Calculated properties

formula	theory	TS C···H distance (bond cleavage) [Å]	abs(ν_imag) at the TS, rigid slab [1/cm]	net adsorbate charge at the transition state from Bader analysis [e]	ΔZPE‡ (forward) [eV]
the reaction CH3N(CH)CH3* → CH3N(C)CH3* + H* on Ru(0001)	rev-vdW-DF2	1.45	688	-0.33	-0.12